Simulation summary

Compound	System	Method	Remark	Result
an O vacancy in amorphous In-Ga oxide (In:Ga = 1:5)	180-atom sample no. 3	DD-PBE0 + transition-state theory with r²SCAN prefactors	a learned potential made the glass; not checked against measurements; corrected for the glass's own relaxation	log10 of the diffusion pre-exponential factor D0 in cm²/s, charge state +2, 100 to 400 °C -0.9
V_O in a-In-Ga-Zn-O (In:Ga:Zn = 3:2:1)	S2 (174-atom structural model)	DD-PBE0 + transition-state theory with r²SCAN prefactors	a learned potential made the glass; not checked against measurements; corrected for the glass's own relaxation	log10 of the diffusion pre-exponential factor D0 in cm²/s, charge state +2, 100 to 400 °C -0.7
V_O in a-In-Ga-Zn-O (In:Ga:Zn = 4:2:3)	S1 (168-atom structural model)	HSE06 (relaxed in HSE06) + transition-state theory with r²SCAN prefactors	a learned potential made the glass; not checked against measurements	log10 of the diffusion pre-exponential factor D0 in cm²/s, charge state +2, 100 to 400 °C -0.2
O vacancy in a-InGaZnO4	S8 (168-atom structural model)	DD-PBE0 + transition-state theory with r²SCAN prefactors	a learned potential made the glass; not checked against measurements; corrected for the glass's own relaxation; a lower path may be missing	log10 of the diffusion pre-exponential factor D0 in cm²/s, charge state +2, 100 to 400 °C -1.7
interstitial hydrogen in amorphous indium gallium zinc oxide (In:Ga:Zn = 2:1:3)	S3 (162-atom structural model)	DD-PBE0 + transition-state theory with r²SCAN prefactors	a learned potential made the glass; the activation energy is too high, to judge by measurements	log10 of the diffusion pre-exponential factor D0 in cm²/s, charge state +1, 100 to 400 °C -0.9
interstitial hydrogen in amorphous indium gallium zinc oxide (In:Ga:Zn = 3:1:1)	S8 (168-atom structural model)	HSE06 (relaxed in HSE06) + transition-state theory with r²SCAN prefactors	a learned potential made the glass; the activation energy is too high, to judge by measurements	log10 of the diffusion pre-exponential factor D0 in cm²/s, charge state +1, 100 to 400 °C -0.3